First-principles data

formula & space group & system & theory & result \\
\hline
Zr$_{2}$TiHfSr$_{4}$O$_{12}$ & No. 83 & - & GGA-PBEsol & E$_{f}$ -3.39 eV per atom \\
Sn$_{2}$SSe & No. 166 & (11$\bar{2}$0) surface plane, thickness t = 8.3 Å & optB86b-vdW & computed min. direct gap 0.838 eV \\